Calculated properties

Mg2Br3I (P3m1), -1.5% uniaxial strain along [11-20] by PBE+D3 -> calculated minimum direct band gap 2.952 eV